Computed values

compound	space group	system	theory	remark	result
adsorbate-free Ru(0001)	-	band of the antisymmetric deformation of CH3 bonded to N (mixed with the umbrella of CH3 bonded to N; the higher in wavenumber of 2 such; 15 modes per cell) at the reacting site after the step Hf(NMe2)4 → Hf(NMe2)3* + NMe2*, computational cell 1.0 nm² in area	r²SCAN+rVV10	not checked against measurements; the product may have lower forms	infrared intensity (per cell, field normal to the surface) 12 km/mol
Mg-substituted InAlP₂ (P-4m2, 12.5% of the Al sublattice, dopant concentration 1.4×10²¹ cm⁻³)	-	ordered-alloy model without spin-orbit coupling, periodic arrangement of neutral dopant atoms, undoped bulk r2SCAN cell dimensions	HSE06 on r²SCAN geometries	not checked against measurements	number of free holes per dopant 1; calculated band gap of the undoped host 2.266 eV
[RuO(OH)₄](aq) + C₆H₈O₇ ⇌ [RuO₂(C₆H₆O₇)(H₂O)](aq) + 2 H₂O	-	ligand, in any protonation state: citrate	PBE0-D3(BJ)/SMD//B3LYP-D4 with 12 explicit outer waters	not checked against measurements, and ωB97M-V/SMD's mean absolute error on binding constants is 2.5 log units; a structure keeps a stray imaginary mode	log10 of the equilibrium constant at 25 °C 8.7
OH-terminated α-cristobalite SiO₂(101) with 4.9 OH nm⁻² as single silanols	-	reaction O-AlMe(OiPr)* + NH2 → O-AlMe(OCMe2)* + NH3 (hydrogen abstraction by a radical; following O-H* + AlMe2(OiPr) → O-AlMe(OiPr)* + CH4; the grafted Al is bonded to one O and one OH of the surface), simulation box cross-sectional area: 1.63 nm2	r²SCAN+rVV10	not checked against measurements; depends by tenths of an eV on whether the radical is hydrogen-bonded; depends on whether the radical takes a hydrogen bond; the saddle may be that of another motion	activation barrier (from the adsorbed state) 0.18 eV; transition-state energy (relative to the separated reactants) -0.64 eV
rock salt AlN with Li on 8.33% of the cation sites and Hf on 16.7% of the cation sites	-	stress-free, one quasi-random Al36Hf8Li4N48 cell	DFT-LDA	not checked against measurements	lattice constant a 4.139 Å
Sb substituting for one Si atom in the top layer of the Ni/Si-terminated NiSi(010) surface	-	crystal axes b, a, c in order of increasing length	r²SCAN+rVV10 on rescaled rev-vdW-DF2 geometries	the same calculation in rev-vdW-DF2 missed its lab check on pure metals	substitution energy (Sb taken from gaseous SbH3 minus 3/2 H2, Si returned to solid Si) -2.06 eV; segregation energy (from the like site 5.0 Å deep, negative if this site is favored) -2.30 eV
wurtzite ZnO	P6₃mc, No. 186	Re substituting for Zn, charge +2, spin 3/2, about Cs symmetry, nucleus: Zn with 4 O at 1.94 to 1.99 Å, 3.55 Å from the atom with the most spin, mean of 2 alike	HSE06 hybrid DFT	-	quadrupole coupling eQVzz/h of ⁶⁷Zn 13.6 MHz; field-gradient asymmetry η 0.04; net spin on the atom (in its Voronoi cell) 0.014 electrons; net s spin on the atom (in its PAW sphere) 0.005 electrons; net p spin on the atom (in its PAW sphere) 0.005 electrons; net d spin on the atom (in its PAW sphere) 0.003 electrons
bare monoclinic-phase ZrO₂ (-111) substrate	-	surface O atom (bonded to 3 Zr, and to Zr of the adsorbate; 0.3 Å below the adsorbate-free surface's top heavy atom) beside intact adsorbed ZrCp(NMe2)3, adsorbed at a surface density of 0.75 × 10¹⁴ per cm²	r²SCAN ΔSCF on r²SCAN+rVV10 geometries	its lab check passed, but had no case like this	core-level O 1s binding energy (from the vacuum level of the adsorbate-free surface, calibrated to one measured line) 535.39 eV; core-level O 1s binding-energy shift (relative to the substrate's own line) 0.24 eV; initial-state part of the O 1s shift (relative to the substrate's own line) 0.27 eV; final-state (screening) part of the O 1s shift (relative to the substrate's own line) -0.03 eV